{"compound": "H_i in the interfacial region of Si3N4 on Si(001)", "system": "2.1 Å into the Si from interface 1, bonded to 1 Si at charge +1, bonded to 1 Si at charge -1", "method": "TASK", "remark": "one site in one model; shallow levels aren't counted; its depth differs with its charge", "thermodynamically stable charge state with the Fermi level at the Si valence band maximum [e]": 1, "equilibrium defect charge for the Fermi level at EC of Si [e]": 0.00}
{"compound": "an O vacancy near the interface of HfO2/SiO2 on Si(001)", "system": "2.6 Å into the amorphous SiO2 from interface 3, the second interface of SiO2 with HfO2, at a site bonded to 1 Hf + 1 Si", "method": "TASK", "remark": "one site in one model; shallow levels aren't counted", "thermodynamically stable charge state with the Fermi level at the Si valence band maximum [e]": 2, "equilibrium defect charge for the Fermi level at EC of Si [e]": 0.00}
{"compound": "O dangling bond (backed by one Si) near the interface of SiO2 on Si(111)", "system": "4.2 Å into the amorphous SiO2 from interface 1", "method": "TASK", "remark": "one site in one model; shallow levels aren't counted; the defect moves or rebonds away from this site; a metastable neutral radical may be missing", "thermodynamically stable charge state with the Fermi level at the Si valence band maximum [e]": 1, "equilibrium defect charge for the Fermi level at EC of Si [e]": -1}
{"compound": "O-vacancy defect near the interface between HfO2 and Si(001)", "system": "6.5 Å into the amorphous HfO2 from interface 1, the upper (001) face of Si against HfO2, at a site bonded to 3 Hf", "method": "HSE06", "remark": "one site in one model; shallow levels aren't counted; a lower structure may be missing", "thermodynamically stable charge state with the Fermi level at the Si valence band maximum [e]": 2, "equilibrium defect charge for the Fermi level at EC of Si [e]": 1}
{"compound": "Si DB with three Si nearest neighbours near the interface of Si(001)/SiO2/Hf0.5Zr0.5O2", "system": "0.6 Å into the Si from interface 1, the upper (001) face of Si against SiO2", "method": "HISS", "remark": "one site in one model; shallow levels aren't counted", "thermodynamically stable charge state with the Fermi level at the Si valence band maximum [e]": 1, "equilibrium defect charge for the Fermi level at EC of Si [e]": -1}
{"compound": "regular Si-Si bond with added 2 H near the interface of Si4O5N2 on Si(001)", "system": "1.0 Å into the Si from interface 1", "method": "HISS", "remark": "one site in one model; shallow levels aren't counted", "thermodynamically stable charge state with the Fermi level at the Si valence band maximum [e]": 2, "equilibrium defect charge for the Fermi level at EC of Si [e]": 0.00}
{"compound": "Si dangling bond (backed by two Si and one O) with P in place of the Si near the interface of Al2O3 on Si(001)", "system": "0.6 Å into the Si from interface 1, the upper (001) face of Si against Al2O3", "method": "HISS", "remark": "one site in one model; shallow levels aren't counted; the defect moves or rebonds away from this site", "thermodynamically stable charge state with the Fermi level at the Si valence band maximum [e]": 0.00, "equilibrium defect charge for the Fermi level at EC of Si [e]": -2}
{"compound": "an N vacancy near the interface of Si2N2O on Si(001)", "system": "3.2 Å into the amorphous Si2N2O from interface 2, at a site bonded to 3 Si", "method": "HISS", "remark": "one site in one model; shallow levels aren't counted", "thermodynamically stable charge state with the Fermi level at the Si valence band maximum [e]": 1, "equilibrium defect charge for the Fermi level at EC of Si [e]": -1}